Calculated properties

[PBEsol on rescaled r2SCAN geometries] CoSi2 [Fm-3m], free-standing 1.01 nm diameter [110] nanowire, 24 atoms per repeat, as Co8Si16, 300 K, current along the wire (remark: not checked against measurements; the k-mesh may miscount a channel; run without spin, though it may be magnetic): ballistic conductance Gb = 4.94 G₀, specific ballistic conductance Gb/A = 0.480 ×10¹⁵ S/m², ballistic conductance per unit area normalised by its bulk value = 0.597, σ/σ_bulk in the constant relaxation time approximation with τ = τ_bulk = 0.270
[r²SCAN] amorphous multicomponent oxide with In, Ga and Zn cations in a mole ratio of 5:1:6, In atom (bonded to 6 O; 3.99 Å from the defect) at an O vacancy (charge +2; the missing O was bonded to 3 In and 1 Zn; nearest metals In at 2.4 Å, In at 2.5 Å, Zn at 2.7 Å, In at 2.9 Å and Zn at 3.1 Å) (remark: such values missed their lab check, which had only other elements; a learned potential made the glass; the sign means little, as η is near 1): ¹¹⁵In nuclear quadrupole coupling constant (C_Q) = -160 MHz, asymmetry parameter η of the electric field gradient tensor = 0.90
[RPBE//rev-vdW-DF2] dissociation of adsorbed CCO into adsorbed C2 and O on O-precovered Mo(110) (10.7 O atoms per nm²), slab area 1.12 × 10⁻¹⁴ cm² per cell (remark: the layer has a lower arrangement that the search missed; the barrier may be too high, as the path starts above the reactants' lowest state; the layer rearranges into a higher form than its reference, and a lower one may exist): forward activation barrier from the adsorbed reactant = 2.90 eV, transition-state destabilization relative to the clean surface, both energies referenced to the gas (positive = less stable) = 2.25 eV
[LAK on r2SCAN geometries] amorphous In-Ga mixed oxide with a molar In-to-Ga ratio of 2:1, Ga atom (neighbours O at 1.81, 1.82 and 1.84 Å; nearest metal In at 3.20 Å; 1.93 Å from the defect) with the most spin in its sphere at an O vacancy (charge +1; the missing O was bonded to 2 In and 1 Ga; nearest metals Ga at 1.9 Å, In at 2.0 Å, In at 2.7 Å, In at 3.3 Å and In at 3.5 Å) (remark: a learned potential made the glass; it may ionize in a larger cell; this form is never the stable one in HSE06): s-like net spin within the atom's PAW radius = 0.061 electrons, l = 1 projected spin population in the atom's PAW augmentation sphere = 0.080 electrons, l = 2 spin population in the atom's PAW augmentation sphere = 0.009 electrons
[PBEsol ΔSCF on r2SCAN+rVV10 geometries] a-SiO2 functionalized with OH at 4.1 groups/nm², O atom (in C4H8O; bonded to C, and to Si of the surface; accepting an H bond from O) of reacted butanal (inserted into a surface Si-O bond), surface concentration Γ = 0.69 nm⁻² (remark: its lab check passed, but had no case like this; one small patch, and a learned potential made the glass; the surface is metastable, as it has a lower form; other products may be lower): O 1s binding energy (referenced to the vacuum level of the adsorbate-free surface, calibrated to one measured line) = 538.48 eV, XPS chemical shift of O 1s from the substrate component = 0.32 eV
[r²SCAN] polar orthorhombic (Pca21) Hf0.5Zr0.5O2 with Gd on 6.25% of the cation sites and compensating vacancies on 1.56% of the O sites, biaxially strained (-3%) (001) film, single Hf15Zr15Gd2O63 SQS, coherent polarization reversal through the tetragonal structure (remark: not checked against measurements): polarization reversal barrier = 52.7 meV per formula unit, relative energy of the reversed state (initial state = 0, dopants not redistributed) = 25.9 meV per formula unit, half the switched polarization along c = 55.6 μC/cm²
[HSE06 (relaxed in HSE06) + transition-state theory with r2SCAN prefactors] O-vacancy defect in an a-In-Zn-O film composition of In:Zn = 1:5 (atomic), sample #1, 150 atoms (remark: a learned potential made the glass; not checked against measurements; corrected for the glass's own relaxation): log10 of the defect diffusivity in cm²/s, charge +2, 100 °C = -16.1, log10 of the defect diffusivity in cm²/s, charge +2, 200 °C = -12.9, log10 of the defect diffusivity in cm²/s, charge +2, 300 °C = -10.7, log10 of the defect diffusivity in cm²/s, charge +2, 400 °C = -9.2
[r²SCAN] amorphous InGaZnO4 quenched at 270 K/ps, O atom (bonded to 1 In, 1 Ga and 2 Zn; 3.48 Å from the defect) at interstitial H (charge -1; as H on metal; nearest metals Zn at 1.7 Å, In at 2.0 Å, Zn at 2.1 Å, Ga at 2.7 Å and Ga at 3.4 Å) (remark: such values missed their lab check; a learned potential made the glass; usually not the lowest form at this charge): ¹⁷O quadrupole coupling constant (C_Q) = -2.23 MHz, asymmetry parameter η of the electric field gradient tensor = 0.70
[r2SCAN+rVV10] freestanding ZrO2 membrane with (-111) faces and 5 cation layers, derived from the monoclinic P21/c polymorph, uncovered surfaces (remark: not checked against measurements): effective coordination number (ECN) in cation layer 1 from the surface, top and bottom averaged = 5.8, effective coordination number (ECN) in cation layer 2 from the surface, top and bottom averaged = 6.8, effective coordination number (ECN) in cation layer 3 from the surface, top and bottom averaged = 6.7
[ωB97M-V//ωB97X-D3(BJ)] the gas-phase dissociation InH2I⁻ → InHI⁻ + H (remark: not checked against measurements): dissociation energy at 0 K = 1.78 eV
[ωB97M-V//ωB97X-D3(BJ)] gaseous RuCpH⁺, cation of: (cyclopentadienyl)hydridoruthenium: GS spin multiplicity = 2
[HSE06 on r2SCAN geometries] amorphous In-Zn mixed oxide with a molar In-to-Zn ratio of 2:1, O atom (bonded to 2 In and 2 Zn; 2.76 Å from the defect) at an O vacancy holding two H (charge 0; as two H on metals; the missing O was bonded to 2 In and 2 Zn; nearest metals In at 2.1 Å, Zn at 2.2 Å, Zn at 2.3 Å, In at 2.3 Å and Zn at 3.3 Å) (remark: such values missed their lab check; a learned potential made the glass; the sign means little, as η is near 1): ¹⁷O quadrupole coupling constant (C_Q) = 1.59 MHz
[CCSD(T)//ωB97X-D3(BJ)] reaction CoF(OH)(g) + e⁻ → Co(OH)⁺(g) + F(g) + 2e⁻ (remark: not checked against measurements): thermodynamic energy threshold E_thr at 0 K = 13.43 eV
[r²SCAN] hexagonal GaN, interstitial platinum (Pt_i) diffusion, path: the lowest for long-range travel within one plane, charge 0 (remark: not checked against measurements): activation barrier for hopping = 1.17 eV, activation volume for migration (positive when the barrier increases with pressure) = 1.0 Å3, strain derivative of the migration barrier for biaxial strain in the (001) plane (tensile positive) = -55 meV/%, minimum strain derivative of the migration barrier over orientations, uniaxial stress along [100] (tensile strain positive) = -61 meV/%, largest (most positive) strain coefficient of the migration energy among orientations, under uniaxial tension along [100] = 67 meV/%
[r2SCAN+rVV10] clean (100) surface of TiN, reaction MoOCl4 → MoOCl3* + Cl* at a full inhibitor layer of butanethiol (bound by BuSH → C4H9S* + ½ H2; 5.6 per nm²), 1.78 nm² of surface per supercell (remark: not checked against measurements; from a constrained structure, not a true saddle; its electronic state is in doubt; the adsorbed precursor is ionized, so this holds only at about one per cell; the inhibitors move aside, over an unknown barrier; the reference layer relaxed to a lower form): surface reaction barrier starting from the adsorbed state = 2.36 eV
[rev-vdW-DF2] RuO(PhEt) adsorbed on Ru(10-11), PhEt: ethylbenzene (remark: this method missed its lab check): formation energy w.r.t. Ru(s) + CH4(g) + H2O(g) + H2(g) = 5.39 eV
[DD-RSH-CAM] Si2ON2 [Cmc2_1], B_N (remark: the host's gap may be too wide): transition level ε(+4/+2) measured from the VBM = 1.39 eV, transition level ε(+4/+2) measured down from the CBM = 6.72 eV, transition level ε(+2/0) measured from the VBM = 1.59 eV, transition level ε(+2/0) measured down from the CBM = 6.52 eV, transition level ε(0/-1) measured from the VBM = 4.27 eV, transition level ε(0/-1) measured down from the CBM = 3.84 eV
[r2SCAN+rVV10] one Ni atom on free-standing monolayer 1H-WS2 with two neighbouring empty S columns, where it lands: Ni Bader charge = -0.03 e, Hirshfeld magnetic moment of Ni = 0.00 μ_B, total spin magnetic moment = 0 μ_B, closest Ni–W distance = 2.39 Å
[r2SCAN+rVV10] a Si dangling bond (backed by three Si) near the interface of SiO2 on Si0.75Ge0.25(001) strained to Si, 0.8 Å into the Si0.75Ge0.25 from interface 2, total charge 0, reaction: Si• + HCl → Si-Cl + H (remark: one path at one site in one model; the released atom ends up bonded, not free; not checked against measurements): EIS − E(DB⁰) − E(HCl, gas) = 0.78 eV, ΔETS vs. DB⁰ + HCl(g) = 1.14 eV, final-state energy relative to the isolated neutral dangling bond and gas-phase HCl = -0.04 eV, reaction energy for infinitely separated reactants and products = 0.93 eV
[HSE06] Ti_Al substitution in the TiN(001)/amorphous Al2O3/TiN(001) sandwich containing 5.2 extra O per nm², 2.2 Å from the terminating plane of the electrode at interface 1, local bonding 1 N + 5 O, density per area 8.6×10¹³ cm⁻² (remark: one site in one model): electron transfer to the electrode from the defect (QTAIM/Bader), number of electrons = 0.31, charge state of the Ti atom by Bader charge partitioning = 2.37 e
[rev-vdW-DF2] CHCHCHC adsorbed on Al-terminated RuAl(100): minimum adsorbate–surface C–Al distance = 1.94 Å, minimum adsorbate–surface C–Ru distance = 2.28 Å, max. C-C bond length (adsorbate) = 1.45 Å, internal C-H bond length of the adsorbate = 1.10 Å
[PW6B95-D3(BJ)//ωB97X-D3(BJ)] reactant-side complex (Hf(CH3CH2NCH3)4 + SiH3OH → Hf(CH3CH2NCH3)3(OSiH3) + CH3CH2NHCH3, gas phase), singlet; second reactant: a molecular model of a lone silanol, in its smallest model; surface modeled: silica (remark: not checked against measurements): relative enthalpy at 298 K (vs. separated reactants) = -64.7 kJ/mol
[transition-state theory on HSE06-D3(BJ)//r2SCAN+rVV10] a-Si3N4 slab terminated by NH2 (4.3 nm⁻²) and NH (4.3 nm⁻²), Mo(CO)6 adsorbed on a full inhibitor layer of butylamine (bound by BuNH2 → C4H11N*; 1.7 per nm²), 1.16 nm² of surface per supercell (remark: not checked against measurements; one patch of a glass that a learned potential made; the slab has a lower form; with estimated vibrations): Arrhenius activation energy of molecular desorption at 250 °C = 0.52 eV, log10 of the molecular desorption rate constant in s⁻¹ at 150 °C = 10.2, log10 of the molecular desorption rate constant in s⁻¹ at 250 °C = 11.4, log10 of the molecular desorption rate constant in s⁻¹ at 350 °C = 12.2
[r2SCAN+rVV10 on rev-vdW-DF2 geometries] bare monoclinic WO3(001), ordered monolayer of the thiol C8H18S (R-SH → RS* + H*, R = octyl, H* on a surface anion), 3.69 molecules per nm², 2 per cell (remark: this kind of calculation missed its lab check; such changes were mostly too negative; protons moved, so the layer isn't quite the equation's product): work function change upon coating (vacuum level shift, no band bending) = -1.86 eV
[PBEsol on r2SCAN+rVV10 geometries] freestanding Hf0.5Zr0.5O2 membrane with (001) faces and 3 cation layers, derived from the monoclinic P21/c polymorph, alternately stacked hafnium and zirconium planes, uncoated (remark: not checked against measurements; it may have no barrier to the lower form; only metastable): surface energy per unit area (mean of both faces) = 1.78 J/m2, total energy relative to the bulk m-phase (P21/c) = 986.9 meV per cation, abs(E_vac(top face) − E_vac(bottom face)) = 0.30 eV
[rev-vdW-DF2] clean α-Al2O3(0001) surface, band of the rock of CH3 bonded to Si (the highest in wavenumber of 3 such; 3 modes per cell) at the reacting site after the step SiMe3(NMe2) → SiMe3* + NMe2*, computational cell 1.4 nm² in area (remark: such values missed their lab check in r2SCAN+rVV10; the product may have lower forms): harmonic vibrational frequency (intensity-weighted average) = 854 1/cm
[LDA] antipolar orthorhombic (Pbca) Hf0.5Zr0.5O2 with Al on 6.25% of the cation sites and Ta on 6.25% of the cation sites, stress-free, one quasi-random Hf14Zr14Al2Ta2O64 cell (remark: not checked against measurements): pseudocubic lattice parameter, shortest axis = 4.935 Å, intermediate edge length of the pseudocubic cell = 4.991 Å, longest cell edge in the pseudocubic setting = 5.162 Å
[HSE06] ordered InAs0.25P0.75 [P-43m], O_i, alloy with ordered site occupancies: closest oxygen–phosphorus distance, charge state 0 = 1.58 Å
[scalar-relativistic MP2] an isolated pair of neutral Y and Bi atoms, lowest electronic state found, relative to the separate atoms (remark: not checked against measurements): interatomic potential energy U(r) at r = 0.5 Å = 3781.7 eV, interatomic potential energy U(r) at r = 0.6 Å = 2092.8 eV, interatomic potential energy U(r) at r = 0.7 Å = 1237.4 eV, interatomic potential energy U(r) at r = 0.8 Å = 750.0 eV, interatomic potential energy U(r) at r = 0.9 Å = 465.7 eV, interatomic potential energy U(r) at r = 1 Å = 298.9 eV
[ωB97M-V/SMD//B3LYP-D4] SiH(OH)-Si bond cleavage on model Si(100) (edge of a Si10 cage, H caps, etchant: HF2⁻, solvent: water), 3 extra explicit H2O, [etchant] = 1 M, associative pathway (remark: this method missed its lab check; the vibrations don't confirm a saddle): gas-phase electronic term ΔE‡_gas of the Gibbs energy of activation at 25 °C = -130.6 kJ/mol, continuum solvation component of the Gibbs free energy barrier at 25 °C = 122.4 kJ/mol, ZPE contribution to ΔG‡ at 25 °C = 7.2 kJ/mol, thermal enthalpy contribution to the Gibbs free energy of activation at 25 °C = 0.3 kJ/mol, entropic component of the activation free energy (−TΔS, 25 °C) = 52.0 kJ/mol
[transition-state theory on rev-vdW-DF2//r2SCAN+rVV10] clean Si(111)-2×2 with adatoms, reaction SiH3CH3(g) → SiH2CH3* + H* (dissociative adsorption; SiH2CH3 goes to the Si rest atom and H to the Si adatom) at an adatom and the nearest rest atom (bare Si and bare Si), 1.54 nm² cell (remark: r2SCAN+rVV10 missed its lab check on barriers): log10 r (r in s⁻¹ per free site), from the gas phase at 1 Torr and 400 °C = -1.1, log10 r (r in s⁻¹ per free site), from the gas phase at 1 Torr and 600 °C = -0.3, log10 r (r in s⁻¹ per free site), from the gas phase at 1 Torr and 800 °C = 0.3, log10 r (r in s⁻¹ per free site), from the gas phase at 1 Torr and 1000 °C = 0.7, log10 k_ads→TS (k in s⁻¹) at 400 °C = 6.3, log10 k_ads→TS (k in s⁻¹) at 600 °C = 7.5
[ωB97M-V//ωB97X-D3(BJ)] CF3⁻ formation through loss of neutral HCHO in DEA to gaseous OCH2CF3, parent molecule: 2,2,2-trifluoroethoxyl radical (remark: not checked against measurements): thermodynamic energy threshold E_thr at 0 K = -0.94 eV